Simulation summary

r²SCAN+rVV10 run on (101) surface of α-cristobalite SiO2 with a single-silanol density of 4.9 nm⁻², surface O atom (bonded to H and Si, and to Ta of the adsorbate; level with the adsorbate-free surface's top heavy atom) beside the adsorbed product of the step O-TaCl4* + SiH4 → O-TaHCl3* + SiH3Cl (earlier: TaCl5 binds at O-H and loses Cl as HCl), surface coverage 0.61 nm⁻² (remark: the product may have lower forms) finished: oxygen–hydrogen bond length = 0.97 Å, oxygen–silicon bond length = 1.66 Å, O–Ta bond length to the adsorbate = 2.39 Å